Computed values

compound; symmetry; case; functional; remark; result
third saddle point on the path by which the H2PO4⁻ anion cleaves the Si–N bond of the silicon nitride model compound Si(OH)F2-NHSiH3 in water; -; "3 further explicit waters, etchant at 1 mol/L, associative path; at this point: Si-N breaks"; B3LYP-D4/C-PCM; -; "interatomic distance r(Si-N) for the bond to the departing group 2.497 Å; absolute value of the imaginary frequency 145 1/cm"
defective monolayer MoS2 (one top-layer V_S per 16 top S sites); -; etch step CH3Cl(g) → CH3 (near the surface, with no covalent bond to it) + Cl (on 3 Mo) (CH3Cl breaking its C-Cl bond), cell area 1.40 nm²; r²SCAN+rVV10; its k-points omit Γ, so the gap may be too wide; "E_HOMO − E_vac of the slab before reaction -6.07 eV; pre-reaction lowest unoccupied energy level of the slab with respect to vacuum -4.85 eV"
cluster of 5 Co atoms on pristine, unpassivated wurtzite ZnO(10-10); -; minimum-energy configuration found, non-reacted with the surface; r²SCAN+rVV10; "this method missed its lab check; rests on an intact structure that is metastable against reacting with the surface; the reference is hcp Co, though this method puts fcc lower"; formation energy per atom with respect to bulk metal 1.63 eV
the reaction SiH3CH3* → SiH2CH3* + H* on Si-terminated C54-TiSi2(111) precovered with 4.4 CH3CH(CH3)O per nm²; -; 1.36 nm² cell; RPBE//rev-vdW-DF2; "the layer has a lower arrangement that the search missed; the saddle has no imaginary mode on a rigid slab; the surface itself rearranges; counts from the reactant's rearranged layer; the top may be too high, as its layer is in a higher form than the reactant's; the search may have missed a lower arrangement of the layer; a reactant or product has no intact minimum; it binds differently on the clean surface; the clean surface's value is doubtful"; ETS(covered) − ETS(clean), both relative to the gas phase 1.95 eV
amorphous InGa3Zn2O8 with an amorphous HfO2 overlayer; -; "O atom (bonded to 1 H at 1.00 Å, 1 Ga at 1.88 Å and 1 In at 2.12 Å; bonded to the added H; 2.5 Å into the amorphous InGa3Zn2O8 from the interface) at a Ga vacancy with added 2 H (charge -1; 2.9 Å into the amorphous InGa3Zn2O8 from the interface) in a stack"; hybrid DFT (HSE06); "one small model of the interface; includes a wider rearrangement of the stack"; net charge on O from ground-state IAO population analysis -0.79 e
a shorted capacitor of polar (Pca21) ZrO2 (001) between Mo(110) electrodes; -; 8 cation planes thick, bcc Mo strained to fit the film, abrupt single-domain model, polarization counted from cubic fluorite, with 1/2 N added for each outermost cation at its top interface, polarized toward the top interface; LDA on r²SCAN+rVV10 geometries; "not checked against measurements; includes any change in the interface's reconstruction"; uncorrected N incorporation energy at the stoichiometric interface, referenced to N2 at 0 K -2.30 eV per N added
Ti replacing Si at the N-terminated wurtzite AlN(000-1)/C54 TiSi2(001) coincidence interface; -; interfacial area of 0.79 nm² per antisite, 4:9 surface-cell matching, rotated 0.1°, strains of 2.5% and 1.9% applied to AlN, a the shortest and c the longest lattice axis; DFT (PBEsol); "the same calculation in r2SCAN missed its lab check; an idealized interface, with no sites tried inside the AlN; the conductor would break within itself first; the fracture surfaces are metastable"; Rice–Wang ΔW_sep per antisite atom, antisite on the TiSi2 fracture surface (negative = embrittling) 0.41 eV
atomic I adsorbed on Al/Ir-terminated IrAl(110) precovered with 4.9 I per nm²; -; 1.02 nm² cell; RPBE//rev-vdW-DF2; the same calculation in rev-vdW-DF2 missed its lab check on clean surfaces; "binding energy to the surface (negative if bound) -1.54 eV; ΔΔE_ads vs. clean surface (positive = weaker binding) 0.79 eV"
monoclinic YAl3N4; Cm; lead-on-aluminum substitution (PbAl), ordered-alloy cell, site 2a, N coordination number 4, mean interatomic distance to these N atoms 1.96 Å; r²SCAN with HSE06 band edges; "a charge may not be stable; such peaks were too low in GaN; this method missed its lab check on levels"; luminescence peak if a centre of charge 0 captures a hole radiatively 1.20 eV
H3PO4-mediated Si–N bond hydrolysis in SiF3–NHCH3 (SiCN cluster model) in water; -; with 3 extra explicit water molecules and 1 M etchant, via an associative route; PBE0-D3(BJ)/SMD//B3LYP-D4; this method missed its lab check; "ΔG(separated reactants → TS4) at 25 °C (H transfer with Si–O bond breaking) -9.7 kJ/mol; free energy of the adduct INT4 relative to the isolated reactants at 25 °C -52.2 kJ/mol; Gibbs energy at 25 °C of the fifth transition state, in which the silicon–nitrogen bond breaks, measured from the separate reactants -2.7 kJ/mol; Gibbs free energy of the product complex relative to the separated reactants at 25 °C -72.3 kJ/mol"
bare Cu(111); -; "N atom (bonded to 2 C and P; one of 3 alike) of intact adsorbed P(NMe2)3, coverage 1.14 per nm²"; r²SCAN ΔSCF on r²SCAN+rVV10 geometries; "not checked against measurements; the hole is probably overscreened in this small cell"; "core-level N 1s binding-energy shift (relative to N bonded to 2 C and P in gaseous P(NMe2)3, after adding the adsorbate-free surface's work function) 0.34 eV; final-state (screening) part of the N 1s shift (relative to N bonded to 2 C and P in gaseous P(NMe2)3, after adding the adsorbate-free surface's work function) -1.73 eV"
amorphous Ga-Zn-O with Ga:Zn = 1:1; -; "H atom (neighbours Ga at 1.55 Å (which has 3 O); nearest O at 2.68 and 2.71 Å) at interstitial H (charge -1; as H on metal; nearest metals Ga at 1.6 Å, Ga at 2.5 Å, Zn at 2.7 Å, Ga at 2.8 Å and Zn at 3.0 Å)"; HSE06 on r²SCAN geometries; "such values missed their lab check, which had only other elements; a learned potential made the glass; usually not the lowest form at this charge; includes a lasting rearrangement of the glass"; "²H quadrupole coupling constant C_Q 0.079 MHz; quadrupolar asymmetry parameter ηQ 0.04"
ZnSe; -; selenium-on-zinc antisite (SeZn), spin-polarized, total moment 0 μB at charge state +2 and 1 μB at charge state +1; r²SCAN + one-dimensional multiphonon theory with HSE06 coupling; "a lower electronic state was found; the carrier changes its orbital on the way; one charge would lose its carrier to a band; such values missed their lab check badly, and real capture can be far faster"; direct multiphonon hole capture cross-section at 300 K, charge state +1 4.8e-21 cm²
monoclinic HfO2; -; titanium–zirconium complex (TiHf–ZrHf), charge +1, spin 1/2, about C1 symmetry, nucleus: Ti with 7 O at 1.88 to 2.24 Å, part of the defect, 2.06 Å from the atom with the most spin; r²SCAN on HSE06 geometries; "transition-metal guests' couplings missed their lab check; much of the isotropic part may be the PAW potential's error; the orbital term is left out, and may be large; in a test radical the isotropic part was over 25% off the all-electron value"; isotropic hyperfine parameter a for ⁴⁷Ti 5.16 MHz
reaction Rh(CH2CHCH2)(CO)2* → Rh(CH2CHCH)(CO)2* + H* on Si-terminated MnP-type RhSi(011) (axes b < a < c) precovered with 3.8 N(CH3)2 per nm²; -; supercell area of 1.58 nm²; harmonic transition-state theory on RPBE//rev-vdW-DF2; may be too fast, as any rise to the separated fragments isn't counted; log10(reaction probability per collision from the gas) at 300 °C, site blocking by the layer ignored -30.5
bare Co(0001); -; band of the in-plane vibration of H bonded to three Co (2 modes per cell) at the reacting site after the step aniline → NHPh* + H* (aniline dissociates at a bond to H), 0.8 nm² cell; DFT (PBEsol); "such values missed their lab check in r2SCAN+rVV10; the product may have lower forms"; intensity-weighted mean harmonic frequency 906 1/cm